Simulation summary

SevenNet-0 (machine-learned potential) predicts that FeCoAs (P-62m, hexagonal) has a ΔHf of -0.15 eV/atom.
GGA-PBEsol gives Pd3NiGe4 (Pm, monoclinic) a ΔHf of -0.46 eV/atom.
GGA-PBEsol gives La4Bi3Te (P2/c, monoclinic) a ΔHf of -1.22 eV/atom.
OFR2 gives Zr5MoCu2 (I4/mmm) (remark: doubtful: it includes the strain energy of another functional's geometry) a ΔHf of 0.00 eV/atom.
HSE gives NTe (Cmcm, orthorhombic) (initially P21/c) (remark: doubtful: it includes the strain energy of another functional's geometry) a ΔHf of 1.01 eV/atom.
mBEEF predicts that Hf5Ga2Ge3 (R-3m, rhombohedral) (remark: doubtful: it includes the strain energy of another functional's geometry) has a ΔHf of -0.41 eV/atom.
r²SCAN gives Cu4Ag5 (I4/mmm) a ΔHf of 0.11 eV/atom.
GGA-PBEsol gives TiIn3C3 (P6_3/mmc, hexagonal) a ΔHf of 0.76 eV/atom.
MACE-MPA-0 (machine-learned potential) predicts that YSH (P-6m2, hexagonal) has a ΔHf of -1.56 eV/atom.
SG4 predicts that Zr4TaC3N2 (R-3m) has a ΔHf of -1.31 eV/atom.
TM predicts that SrLa3Te4 (Cmmm, orthorhombic) (remark: doubtful: it includes the strain energy of another functional's geometry) has a ΔHf of -1.67 eV/atom.
GGA-PBEsol predicts that LaAg3AuSi2 (Amm2) has a ΔHf of -0.43 eV/atom.
r²SCAN predicts that BaNiBr6 (R-3m, rhombohedral) has a ΔHf of -1.22 eV/atom.
HSE gives WSTe (Cm, monoclinic) (remark: doubtful: it includes the strain energy of another functional's geometry) a ΔHf of -0.45 eV/atom.
SevenNet-0+D3(BJ) (machine-learned potential) predicts that Ag2ReF6 (P-3m1, trigonal) (remark: doubtful: it relaxed to a cell whose proportions differ from the given one's by over 8%) has a ΔHf of -1.47 eV/atom.
HSE gives YSiGe (P63/mmc) a ΔHf of -0.49 eV/atom.
PET-OMat-S (machine-learned potential) predicts that AuZn2 (Immm, orthorhombic) (remark: doubtful) has a ΔHf of -0.19 eV/atom.
PET-OMAD-S (machine-learned potential) predicts that Mo3SiC (Cmcm, orthorhombic) has a ΔHf of -0.29 eV/atom.
RPA@PBEsol predicts that MnRh2Sb (I4/mmm) (remark: doubtful: it includes the strain energy of another functional's geometry) has a ΔHf of -0.47 eV/atom.
WC gives MnGa2Al6 (P-62m) a ΔHf of -0.08 eV/atom.
RPA@r²SCAN predicts that CrGa (Fd-3m) has a ΔHf of 0.17 eV/atom.
r²SCAN gives Th2NAsO (P1, triclinic) a ΔHf of -2.55 eV/atom.
RPA@r²SCAN gives Al4N3P (Cm, monoclinic) a ΔHf of -1.12 eV/atom.
GGA-PBEsol gives Cd3Mg2S3Te2 (I-4m2) a ΔHf of -0.73 eV/atom.
RPA@r²SCAN predicts that Cr2PtB2 (Immm, orthorhombic) (remark: not the ground state; doubtful) has a ΔHf of -0.23 eV/atom.
SevenNet-l3i5 (machine-learned potential) gives ordered TiBr2.5Cl0.5 (Amm2, orthorhombic) (remark: doubtful: it includes the strain energy of another functional's geometry) a ΔHf of -1.39 eV/atom.
vdW-DF-C09 predicts that CsNbS2 (P-6m2, hexagonal) has a ΔHf of -1.54 eV/atom.
LDA predicts that ScAl2Ga6 (P6/mmm, hexagonal) has a ΔHf of -0.12 eV/atom.
LDA predicts that NaZrPO5 (C2/c, monoclinic) (remark: doubtful: it includes the strain energy of another functional's geometry) has a ΔHf of -3.05 eV/atom.
SevenNet-0 (machine-learned potential) gives W2TiMoSe8 (Pmm2) (remark: doubtful: it includes the strain energy of another functional's geometry) a ΔHf of -0.75 eV/atom.
BEEF-vdW gives Hf3Ta2Co2 (C2/m) (remark: doubtful: it includes the strain energy of another functional's geometry) a ΔHf of -0.11 eV/atom.
WC predicts that PdPt7Sn (Imm2, orthorhombic) (remark: doubtful: it includes the strain energy of another functional's geometry) has a ΔHf of -0.16 eV/atom.